When Mn4Pd4Pt5 (space group I4/m) is calculated with r2SCAN, the largest sphere-integrated spin magnetic moment is 4.09 μ_B and the energy by which the best altermagnetic configuration is favored over the best non-altermagnetic one is -30 meV per magnetic atom.

We ran r2SCAN on the lithium neptunium titanium selenide Li3NpTi2Se6 (space group C2/m, monoclinic) and found that its magnetization is 0.28 T and its spin polarization ratio at the Fermi level is 100 %.

When intermetallic LaRhIn (space group P21/m, monoclinic) is calculated with r2SCAN, the PDOS(E_F) of lanthanum 5d orbitals per eV per atom of La is 0.58, the PDOS(E_F) of lanthanum 4f orbitals per eV per atom of La is 0.091, the PDOS(E_F) of rhodium 4d orbitals per eV per atom of Rh is 0.40, the PDOS(E_F) of indium 5s orbitals per eV per atom of In is 0.053 and the PDOS(E_F) of indium 5p orbitals per eV per atom of In is 0.56.

We ran HSE06 on C11H18EuI2N4O3 (space group P-1, triclinic) and found that its theoretical band gap is 0.6 eV.